First-principles data

We ran HSE06 on Ta_Sb in stibnite antimony sulfide (on the 4c site with 5 S neighbours at a mean 2.70 Å) and found that its distance from the Ta atom to its nearest neighbour, S (charge +2) is 2.33 Å, its displacement of the Ta atom from the lattice site (charge +2) is 0.26 Å, its distance from the Ta atom to its nearest neighbour, S (charge +1) is 2.43 Å, its displacement of the Ta atom from the lattice site (charge +1) is 0.23 Å, its distance from the Ta atom to its nearest neighbour, S (charge -1) is 2.36 Å and its displacement of the Ta atom from the lattice site (charge -1) is 0.26 Å.